With DFT (r2SCAN), we obtain for ScZnCrO4 (space group Imma) a maximum local spin moment of 2.544 μB.
Calculations on TiCrAgS$_{4}$ (space group P2) with r²SCAN+rVV10 yield a maximum local spin moment of 2.823 μB.